According to HSE06 ΔSCF on r2SCAN geometries, a Zn atom (neighbours O at 1.93, 2.00 and 2.04 Å; H at 1.69 Å; nearest metal Zn at 2.83 Å; 1.64 Å from the defect) at an O vacancy holding one H (charge +1; as H on metal; the missing O was bonded to 1 In, 1 Ga and 2 Zn; nearest metals Zn at 1.6 Å, In at 2.2 Å, Zn at 2.6 Å, Ga at 3.1 Å and In at 3.4 Å) in melt-quenched amorphous InGaZnO$_{4}$ (quench rate 270 K/ps) (remark: not checked against measurements; a learned potential made the glass; includes a lasting rearrangement of the glass; without the cell's charged background, about 0.2 eV higher per unit of positive charge) has a core-electron binding energy shift ΔCEBE of Zn 2p from the Zn mean in the defect-free film of 0.08 eV.